We ran SCAN+rVV10 on orthorhombic Nb-Ir-Rh compound Nb4Ir3Rh (Pmmm, #47) and found that its DOS within ~0.2 eV of E_F is 0.792 states/eV per atom.